Computed values

When ZrCeSr₂N₄ (space group P2/c) (2 + 2 superlattice) is calculated with r2SCAN, the energy of formation is -1.52 eV/atom.

We ran MACE-MPA-0 (machine-learned potential) on MoV4 (space group I4/m) and found that its energy of formation is -0.06 eV/atom.

When Hg₂CdMgSe₄ (space group Pmm2) is calculated with OFR2 (remark: doubtful: it includes the strain energy of another functional's geometry), the energy of formation is -0.59 eV/atom.

We ran rVV10 on W4RuRhAg2 (space group P4/mmm) (1 + 1 superlattice) (remark: doubtful: it includes the strain energy of another functional's geometry) and found that its energy of formation is 0.44 eV/atom.